Calculated properties

interstitial H near the interface of orthorhombic Hf0.5Zr0.5O2(100) on amorphous Al2O3, 0.1 Å into the amorphous Al2O3 from interface 1, bonded to 1 O at charge +1, bonded to 2 Al at charge -1 / r²SCAN (remark: one site in one model; a metastable level in HSE06; the H stays a proton, with its electrons on the stack's own atoms; the same calculation in HSE06 missed its lab check) / CTL (+1/0) relative to the o-Hf₀.₅Zr₀.₅O₂ VBM 4.32 eV
O vacancy with added H and F near the interface of orthorhombic Hf0.5Zr0.5O2(100) on amorphous SiO2, d = 0.7 Å from interface 1, in the o-Hf₀.₅Zr₀.₅O₂ region / HSE06 (remark: one site in one model; its depth differs with its charge; this method missed its lab check) / CTL (+2/0) relative to the o-Hf₀.₅Zr₀.₅O₂ VBM 4.25 eV / CTL (0/-2) relative to the o-Hf₀.₅Zr₀.₅O₂ VBM 5.20 eV